crystal & space group & functional & result \\
\hline
Ta$_{9}$Nb$_{2}$ & C2/m & r2SCAN & density of states at the Fermi level with spin-orbit coupling 1.28 per eV per atom; binding energy per atom relative to free atoms (SOC included) 7.30 eV atom⁻¹ \\
Zr$_{2}$TiGe$_{2}$ & P4/mbm & r2SCAN & logarithmic volume derivative of the magnetic moment 1.63; bulk modulus of elasticity 133 GPa \\
SrLaRh$_{2}$O$_{6}$ & Imm2 & r2SCAN & average Bader volume of Sr 15.2 Å3; average Bader volume of La 17.5 Å3; average Bader volume of Rh 11.1 Å3; average Bader volume of O 11.3 Å3 \\
CuSbS$_{2}$ (copper antimony disulphide) & Cc & r2SCAN & DOS-weighted average of E − E$_{VBM}$ over occupied S 3p states -3.69 eV \\